DFT results

Calculations on the $\mathrm{Va_{Cu}}^{0}$ defect in Ag$_2$CuVTe$_4$ (space group P$\bar{4}$2m) (supercell size: 32 atoms, reference: pure elements) with DFT (LDA) (remark: doubtful: it includes the strain energy of another functional's geometry) yield a defect formation energy of 0.70 eV.
Calculations on the $\mathrm{Sr_{Ca}}^{0}$ defect (next to 3 Ca, 1 Sr and 12 Zn) in ordered Sr$_{0.25}$Ca$_{0.75}$Zn$_2$ (space group P3m1) (supercell size: 36 atoms, reference: pure elements) with DFT (r2SCAN) yield a defect formation energy of 0.35 eV.
With DFT (PBEsol), we obtain for the $\mathrm{P_{i}}^{0}$ defect in MnCoP$_6$ (space group C2/m) (supercell size: 32 atoms, reference: pure elements) a defect formation energy of -0.28 eV.
Calculations on the $\mathrm{Cu_{i}}^{0}$ defect in Ag$_6$TaNbS$_8$ (space group P$\bar{4}$m2) (supercell size: 32 atoms, reference: pure elements) with DFT (r2SCAN) yield a defect formation energy of 1.23 eV.
Calculations on the $\mathrm{Vac_{I}}^{0}$ defect (site 1 of 2) in NbOBrI$_2$ (space group C2) (supercell size: 30 atoms, reference: pure elements) with SevenNet-0+D3(BJ) (machine-learned potential) yield a defect formation energy of 1.21 eV.
Calculations on the $\mathrm{Vac_{Hf}}^{0}$ defect in HfFePtAl (space group F$\bar{4}$3m) (supercell size: 32 atoms, reference: pure elements) with r²SCAN+rVV10 yield a defect formation energy of 2.17 eV.
With MACE-MPA-0+D3(BJ) (machine-learned potential), we obtain for the $\mathrm{Vac_{Lu}}^{0}$ defect in lutetium pyrogermanate (Lu$_2$Ge$_2$O$_7$) (space group C2/m) (supercell size: 33 atoms, reference: pure elements) a defect formation energy of 14.83 eV.
Calculations on a neutral Zr-on-Ni antisite (10-fold site) in ZrNi12 (space group I4/mmm) (26-atom cell, Zr-rich) with DFT (PBEsol) yield a defect formation energy of 0.20 eV.